Calculated properties

crystal  case  functional  density of states within about 0.2 eV of the Fermi energy [states/eV per atom]
Heusler AuAgZn2(110)  film thickness 4.4 Å  WC  0.530